Calculations on Ca₂YAg₂ (P4/mbm) with r²SCAN yield an electron occupation of the 4d subshell per yttrium atom of 2.3, an occupied Y 4d band center relative to the Fermi level of -1.13 eV, an electron occupation of the 4d subshell per silver atom of 9.8 and an occupied Ag 4d band center relative to the Fermi level of -5.15 eV.

With r²SCAN, we obtain for Th₂Cu (I4/mcm) an electron occupation of the 6d subshell per thorium atom of 3.0, an occupied Th 6d band center relative to the Fermi level of -1.56 eV, an electron occupation of the 5f subshell per thorium atom of 0.4, an occupied Th 5f band center relative to the Fermi level of -1.05 eV, an electron occupation of the 3d subshell per copper atom of 9.6 and an occupied Cu 3d band center relative to the Fermi level of -3.43 eV.

Calculations on Fe₃Ni (Pm3̄n) with r²SCAN yield an electron occupation of the 3d subshell per iron atom of 6.7, an occupied Fe 3d band center relative to the Fermi level of -2.91 eV, an electron occupation of the 3d subshell per nickel atom of 8.8 and an occupied Ni 3d band center relative to the Fermi level of -2.69 eV.

With r2SCAN+rVV10, we obtain for Na₂La₂PaSe₆ (C2/m) an electron occupation of the 4p subshell per selenium atom of 4.6 and an occupied Se 4p band center relative to the valence band maximum of -2.93 eV.